DFT results

## amorphous oxide of In and Zn in the atomic ratio 5:1, O atom (neighbours Zn at 2.00 Å (which has 4 O), In at 2.14 Å (5 O), In at 2.19 Å (5 O), In at 2.23 Å (7 O)), defect-free, quenched sample 3
LAK ΔSCF on r2SCAN geometries results
remark: not checked against measurements; a learned potential made the glass
O 1s chemical shift in binding energy, referenced to the average of all O sites in the defect-free film: -0.12 eV

## amorphous oxide of Ga and Zn in the atomic ratio 1:1, O atom (of a hydroxyl; neighbours Zn at 1.94 Å (which has 4 O), Zn at 2.08 Å (4 O), Zn at 2.20 Å (4 O); H at 0.968 Å; 0.97 Å from the defect) at interstitial H (charge +1; as a hydroxyl; nearest metals Zn at 2.3 Å, Zn at 2.4 Å, Zn at 2.4 Å, Zn at 2.6 Å and Ga at 3.6 Å)
LAK ΔSCF on r2SCAN geometries results
remark: a learned potential made the glass; without the cell's charged background, about 0.2 eV higher per unit of positive charge
O 1s chemical shift in binding energy, referenced to the average of all O sites in the defect-free film: 1.83 eV

## amorphous oxide of In and Ga in the atomic ratio 1:5, O atom (neighbours Ga at 1.90 Å (which has 4 O), Ga at 1.90 Å (3 O), Ga at 1.97 Å (5 O); 2.42 Å from the defect) at an O vacancy holding one H (charge -1; as H on metal; the missing O was bonded to 3 Ga; nearest metals Ga at 1.7 Å, Ga at 1.8 Å, Ga at 2.2 Å, In at 3.2 Å and Ga at 3.4 Å)
r2SCAN ΔSCF results
remark: not checked against measurements; a learned potential made the glass; metals trap two of the electrons, and in HSE06 such forms are almost never as stable as charge +1; without the cell's charged background, about 0.2 eV higher per unit of positive charge
O 1s chemical shift in binding energy, referenced to the average of all O sites in the defect-free film: 0.44 eV

## amorphous oxide of Ga and Zn in the atomic ratio 1:2, O atom (neighbours Ga at 1.85 Å (which has 4 O), Ga at 1.92 Å (4 O), Zn at 1.96 Å (4 O); 2.76 Å from the defect) at an O vacancy (charge 0; the missing O was bonded to 2 Ga and 1 Zn; nearest metals Zn at 1.5 Å, Ga at 1.9 Å, Ga at 2.4 Å, Zn at 3.2 Å and Zn at 3.4 Å)
HSE06 ΔSCF on r2SCAN geometries results
remark: not checked against measurements; a learned potential made the glass
O 1s chemical shift in binding energy, referenced to the average of all O sites in the defect-free film: 0.49 eV

## monoclinic O$_{2}$Zr in No. 14, F dopant on an O site complexed with a La dopant on a Zr site, charge 0, on the O site with 3 Zr at 2.05 to 2.16 Å, atom: O with 2 Zr at 1.99 to 2.11 Å and 1 La at 2.25 Å, 2.3 Å from the defect
r2SCAN ΔSCF results
remark: such values missed their lab check
O 1s binding energy shift with respect to the corresponding site in the pristine bulk: -0.31 eV
O 1s core-level shift with respect to the site-averaged pristine bulk value: -0.53 eV
O 1s BE shift due to initial-state effects, relative to the same lattice site in the pristine bulk: -0.34 eV
final-state contribution to the O 1s core-level shift relative to the same site in the perfect crystal: 0.03 eV

## film of SiO$_{2}$ on (001) Si$_{0.75}$Ge$_{0.25}$ fully strained to Si, O atom (bonded to 2 Si at 1.57 to 1.75 Å with an angle of 136°; 2.3 Å from the defect's centre; 3.1 Å into the amorphous SiO2 from the interface) at interstitial H (charge -1; 4.5 Å into the amorphous SiO2 from the interface) in a stack
HSE06 ΔSCF results
remark: atoms' shifts narrowly missed their lab check; one small model of the interface; the alloy is an ordered stand-in
O 1s binding energy shift with respect to the same atom without the defect: -2.71 eV

## a-Al$_{2}$O$_{3}$/($\bar{2}$01) β-Ga$_{2}$O$_{3}$ heterostructure, O atom (bonded to 1 H at 0.97 Å and 3 Al at 1.97 to 2.02 Å; bonded to the added H; 0.9 Å into the amorphous Al2O3 from the interface) at interstitial H (charge +1; 0.5 Å into the amorphous Al2O3 from the interface) in a stack
HSE06 ΔSCF results
remark: atoms' shifts narrowly missed their lab check; one small model of the interface; the glass has partly ordered
O 1s binding energy shift with respect to the same atom without the defect: 2.94 eV

## HfO$_{2}$/SiO$_{2}$/Si$_{0.5}$Ge$_{0.5}$(001) (channel strained to Si), O atom (bonded to 2 Si at 1.63 to 1.66 Å with an angle of 142°; 3.4 Å from the defect's centre; 1.0 Å into the amorphous SiO2 from the Si0.5Ge0.5/SiO2 interface at the channel's upper face) at a Si dangling bond (backed by two Si and one Ge) (charge 0; spin moment 1 μB; 0.6 Å into the Si0.5Ge0.5 from the Si0.5Ge0.5/SiO2 interface at the channel's upper face) in a stack
HSE06 ΔSCF results
remark: atoms' shifts narrowly missed their lab check; one small model of the interface; the alloy is an ordered stand-in; the mean of any spin-split line
O 1s core-electron binding energy (CEBE) minus its mean inside the amorphous SiO$_{2}$ on the channel's top face without the defect: -0.75 eV

## amorphous In-Ga-Zn oxide (In:Ga:Zn = 1:3:6), O atom (of a hydroxyl; neighbours Zn at 1.99 Å (which has 4 O), Zn at 2.01 Å (4 O), Zn at 2.04 Å (4 O); H at 0.971 Å; 0.97 Å from the defect) at interstitial H (charge +1; as a hydroxyl; nearest metals Zn at 2.5 Å, Zn at 2.5 Å, Zn at 2.6 Å, Ga at 3.1 Å and In at 3.6 Å)
HSE06 ΔSCF on r2SCAN geometries results
remark: a learned potential made the glass; includes a lasting rearrangement of the glass; without the cell's charged background, about 0.2 eV higher per unit of positive charge
O 1s chemical shift in binding energy, referenced to the average of all O sites in the defect-free film: 2.12 eV

## Si$_{4}$O$_{5}$N$_{2}$-on-silicon system with (001) substrate orientation, O atom (bonded to 2 Si at 1.62 Å with an angle of 175°; 4.9 Å from the defect's centre; 0.5 Å into the amorphous Si4O5N2 from the interface) at an O vacancy (charge 0; 4.7 Å into the amorphous Si4O5N2 from the interface) in a stack
HSE06 ΔSCF results
remark: atoms' shifts narrowly missed their lab check; one small model of the interface
O 1s binding energy shift with respect to the same atom without the defect: -0.08 eV

## SiO$_{2}$/4H-SiC structure with polar interfaces, O atom (bonded to 1 H at 1.02 Å and 2 Si at 1.76 to 1.81 Å; bonded to the added H; 2.7 Å into the amorphous SiO2 from the interface at the Si face (0001) of 4H-SiC) at an O vacancy with added 2 H (charge +2; 1.2 Å into the amorphous SiO2 from the interface at the Si face (0001) of 4H-SiC) in a stack
r2SCAN ΔSCF on HSE06 geometries results
remark: atoms' shifts narrowly missed their lab check; one small model of the interface; the passivant doesn't stay bonded at the defect
O 1s core-level shift with respect to the mean binding energy in the interior of a-SiO$_{2}$ without the defect: 2.61 eV

## a-Al$_{2}$O$_{3}$/a-In$_{3}$GaZn$_{2}$O$_{8}$ stack, O atom (bonded to 3 Al at 1.73 to 2.06 Å; 4.7 Å from the defect's centre; 4.2 Å into the amorphous Al2O3 from the other interface) at an O vacancy (charge 0; 3.3 Å into the amorphous Al2O3 from the interface) in a stack
r2SCAN ΔSCF on HSE06 geometries results
remark: atoms' shifts narrowly missed their lab check; one small model of the interface
O 1s core-level shift with respect to the mean binding energy in the interior of a-Al$_{2}$O$_{3}$ without the defect: -0.58 eV

## a-In–Ga–Zn–O with cation ratio In:Ga:Zn = 10:1:1, O atom (neighbours In at 2.07 Å (which has 5 O), In at 2.18 Å (6 O), In at 2.18 Å (6 O); 1.93 Å from the defect) at an O vacancy (charge +2; the missing O was bonded to 4 In; nearest metals In at 2.1 Å, In at 2.2 Å, In at 2.5 Å, In at 2.7 Å and In at 3.0 Å)
r2SCAN ΔSCF results
remark: not checked against measurements; a learned potential made the glass; includes a lasting rearrangement of the glass; without the cell's charged background, about 0.2 eV higher per unit of positive charge
O 1s chemical shift in binding energy, referenced to the average of all O sites in the defect-free film: -0.50 eV

## beta-Ga$_{2}$O$_{3}$ in No. 12, Hf dopant on a Ga site complexed with a Zn dopant on a Ga site, charge 0, on the Ga site with 6 O at 1.94 to 2.07 Å, atom: O with 1 Ga at 1.83 Å, 1 Hf at 1.97 Å and 1 Zn at 2.09 Å, 2.0 Å from the defect
HSE06 ΔSCF on r2SCAN geometries results
remark: such values missed their lab check
O 1s binding energy shift with respect to the corresponding site in the pristine bulk: -0.05 eV
O 1s core-level shift with respect to the site-averaged pristine bulk value: -0.28 eV

## layer of (001)-oriented m-HfO$_{2}$ with an amorphous SiO$_{2}$ underlayer, O atom (bonded to 4 Hf at 1.95 to 2.36 Å; 3.0 Å from the defect's centre; 2.7 Å into the monoclinic HfO2 from the interface) at an O vacancy (charge +2; 3.5 Å into the monoclinic HfO2 from the interface) in a stack
r2SCAN ΔSCF on HSE06 geometries results
remark: atoms' shifts narrowly missed their lab check; one small model of the interface; atoms move off their sites; the defect has rebonded away from its first site
O 1s XPS chemical shift from the mean line inside the monoclinic HfO$_{2}$ layer of the defect-free stack: 1.83 eV

## Si(100)-(2×1) with the dangling bond of every dimer atom saturated by one Cl, O atom (in CH2O; bonded to C, and to Si of the surface) of reacted HCHO (inserted into a surface Si-Si bond), coverage 0.85 per nm²
r2SCAN ΔSCF on r2SCAN+rVV10 geometries results
remark: not checked against measurements; other products may be lower
O 1s binding energy shift relative to O bonded to C in gas-phase HCHO: -2.09 eV
O 1s CLS in the initial-state approximation, relative to O bonded to C in isolated HCHO molecules: 1.06 eV
final-state term of ΔBE(O 1s) vs. gas-phase HCHO (reference O bonded to C): -3.15 eV

## a-In–Ga–Zn–O with cation ratio In:Ga:Zn = 1:4:1, O atom (neighbours Ga at 1.80 Å (which has 4 O), Ga at 2.00 Å (5 O), In at 2.15 Å (6 O); 3.67 Å from the defect) at an O vacancy holding one H (charge -1; as H on metal; the missing O was bonded to 1 In, 2 Ga and 1 Zn; nearest metals Ga at 1.7 Å, Zn at 2.1 Å, In at 2.3 Å, Ga at 2.6 Å and Ga at 3.4 Å)
LAK ΔSCF on r2SCAN geometries results
remark: not checked against measurements; a learned potential made the glass; metals trap two of the electrons, and in HSE06 such forms are almost never as stable as charge +1; includes a lasting rearrangement of the glass; without the cell's charged background, about 0.2 eV higher per unit of positive charge
O 1s chemical shift in binding energy, referenced to the average of all O sites in the defect-free film: -0.51 eV

## amorphous Ga-Zn oxide (Ga:Zn = 5:1), O atom (of a hydroxyl; neighbours Ga at 1.96 Å (which has 4 O), Ga at 2.04 Å (5 O); H at 0.966 Å; 0.97 Å from the defect) at interstitial H (charge -1; as a hydroxyl; nearest metals Ga at 2.5 Å, Zn at 2.5 Å, Ga at 2.6 Å, Ga at 2.7 Å and Ga at 2.9 Å)
LAK ΔSCF on r2SCAN geometries results
remark: a learned potential made the glass; metals trap two of the electrons; without the cell's charged background, about 0.2 eV higher per unit of positive charge
O 1s chemical shift in binding energy, referenced to the average of all O sites in the defect-free film: 0.12 eV

## amorphous Al2O3 on amorphous InGaZn4O7, O atom (bonded to 1 Al at 1.77 Å and 2 Zn at 1.88 to 2.02 Å; 2.8 Å from the defect's centre; 0.4 Å into the amorphous Al2O3 from the interface) at an O vacancy (charge 0; 0.1 Å into the amorphous Al2O3 from the interface) in a stack
HSE06 ΔSCF results
remark: atoms' shifts narrowly missed their lab check; one small model of the interface; includes a wider rearrangement of the stack
O 1s binding energy shift with respect to the same atom without the defect: -0.51 eV

## amorphous oxide of In and Ga in the atomic ratio 1:1, O atom (neighbours Ga at 1.83 Å (which has 4 O), Ga at 1.86 Å (5 O), Ga at 2.05 Å (5 O); H at 2.28 Å; 2.28 Å from the defect) at interstitial H (charge -1; as H on metal; nearest metals Ga at 1.5 Å, Ga at 1.7 Å, Ga at 2.9 Å, In at 3.0 Å and In at 3.3 Å)
HSE06 ΔSCF on r2SCAN geometries results
remark: not checked against measurements; a learned potential made the glass; usually not the lowest form at this charge; without the cell's charged background, about 0.2 eV higher per unit of positive charge
O 1s chemical shift in binding energy, referenced to the average of all O sites in the defect-free film: 0.02 eV

## amorphous oxide of In and Zn in the atomic ratio 1:3, O atom (neighbours Zn at 1.89 Å (which has 4 O), In at 2.06 Å (4 O), In at 2.30 Å (6 O), Zn at 2.43 Å (5 O)), defect-free, quenched sample 7
LAK ΔSCF on r2SCAN geometries results
remark: not checked against measurements; a learned potential made the glass
O 1s chemical shift in binding energy, referenced to the average of all O sites in the defect-free film: -0.09 eV

## amorphous InGaZnO$_{4}$ quenched at 3 K/ps, O atom (neighbours In at 2.03 Å (which has 5 O), In at 2.13 Å (5 O), In at 2.20 Å (6 O); 2.76 Å from the defect) at an O vacancy (charge +2; the missing O was bonded to 1 In and 1 Ga; nearest metals In at 2.3 Å, Zn at 2.9 Å, Ga at 3.1 Å, In at 3.2 Å and In at 3.3 Å)
HSE06 ΔSCF on r2SCAN geometries results
remark: not checked against measurements; a learned potential made the glass; includes a lasting rearrangement of the glass; without the cell's charged background, about 0.2 eV higher per unit of positive charge
O 1s chemical shift in binding energy, referenced to the average of all O sites in the defect-free film: -0.13 eV

## amorphous SiO2 on amorphous InGaZnO4 (model 2), O atom (bonded to 1 C at 1.24 Å and 1 Zn at 1.97 Å with an angle of 144°; bonded to the added C; 4.6 Å into the amorphous InGaZnO4 from the interface) at C on O's site with added F (charge +5; 4.4 Å into the amorphous InGaZnO4 from the interface) in a stack
r2SCAN ΔSCF on HSE06 geometries results
remark: atoms' shifts narrowly missed their lab check; one small model of the interface; includes a wider rearrangement of the stack; an unsure alignment; atoms move off their sites
O 1s core-level shift with respect to the mean binding energy in the interior of a-InGaZnO$_{4}$ without the defect: 2.54 eV

## bare Ir(111), O atom (bonded to C; one of 3 alike) of intact adsorbed Co(CO)3(NO), coverage 0.98 per nm²
r2SCAN ΔSCF on r2SCAN+rVV10 geometries results
remark: not checked against measurements; at best metastable, as a reacted form is lower
BE(O 1s) + Φ(adsorbate-free surface) − BE(O 1s, O bonded to C in Co(CO)$_{3}$(NO) gas): -3.24 eV
O 1s BE shift, initial-state part (adsorbate-free surface WF added, reference: O bonded to C in gas-phase Co(CO)$_{3}$(NO)): -0.40 eV
electronic relaxation part of the work-function-corrected oxygen 1s XPS shift vs. O attached to C in Co(CO)$_{3}$(NO) vapour (Φ of the adsorbate-free surface added): -2.84 eV